Calculated properties

With r²SCAN molecular dynamics, we obtain for the B PKA in boron nitride (BN) (hexagonal BN structure, bonded to 3 N, 192-atom cell at 0 K, at r2SCAN+rVV10's lattice, kicked about 3° off [11-20], 33° from pointing at a bonded neighbour, on a line that passes 0.1 Å from the B atom 2.5 Å ahead, one trajectory after a recoil of 81 eV) a distance of the struck atom from its site (at 257.54 fs) of 0.56 Å. Calculations on the Ga PKA in indium gallium arsenide (InGaAs<sub>2</sub>) (CuAu-ordered zinc blende, 4 As nearest neighbours, 144-atom supercell at 0 K, recoil along [0.79 -1 -0.08], 30° from the nearest bond direction, impact parameter 0.6 Å to the Ga atom 4.1 Å ahead, single trajectory, 13.1 eV recoil energy) with r²SCAN molecular dynamics yield a distance of the struck atom from its site (at 59.08 fs) of 2.32 Å, a distance of the struck atom from its site (at 89.02 fs) of 2.98 Å, a distance of the struck atom from its site (at 128.94 fs) of 3.43 Å, a distance of the struck atom from its site (at 196.44 fs) of 3.91 Å, a distance of the struck atom from its site (at 293.42 fs) of 4.29 Å and a distance of the struck atom from its site (at 435.81 fs) of 3.69 Å.